Calculated properties

Ge₅SiN₈ (space group I4̄, #82), -1.5% biaxial strain parallel to (001) / PBE / volume: 11.1 Å³ per atom